Simulation summary

## cadmium copper oxide (CdCuO$_2$) [#160], uniaxial [0001] strain of +1%
PBE results
cell length a: 3.387 Å
c lattice constant: 17.14 Å
ρ$_{calc}$: 6.083 g/cm^3
mean NN distance: 2.040 Å
longest Cu bond length in the first coordination shell: 2.025 Å

## iridium diselenide [#164], ε$_{biax}$ = +1.2% in the (0001) plane
rev-vdW-DF2 results
electronic DOS g(E$_F$): 0.662 states/eV per atom
⟨v$_F$⟩: 3.964 10⁵ m/s
E$_{strain}$: 3.530 meV/atom
mean in-plane stress σ$_∥$ (positive = tensile): 2.305 GPa

## W3ReO12 [Amm2]
PBEsol results
ΔE$_f$: -2.06 eV per atom

## BeCdNCl [P3m1]
PBEsol results
lowest optical phonon frequency at Γ (imaginary shown as negative): -105.5 cm⁻¹